Simulation summary

aqueous species Cu(S2O3)(H2O)3⁻, roughly seesaw, singlet, ligand bound by 1 S; ligand, in any protonation state: thiosulfate by ωB97M-V/SMD//B3LYP-D4 with no outer waters → Wiberg bond order from Cu to the ligand's S 0.36, lowest Wiberg bond order from Cu to water 0.05, highest Wiberg bond order from Cu to water 0.13
aqueous-phase [Cu(CH4N2S)(H2O)5]2+, octahedral, doublet, ligand bound by 1 S; ligand, in any protonation state: thiourea by ωB97M-V/SMD//B3LYP-D4 with no outer waters (remark: a structure keeps a stray imaginary mode) → Wiberg bond order from Cu to the ligand's S 0.41, lowest Wiberg bond order from Cu to water 0.06, highest Wiberg bond order from Cu to water 0.17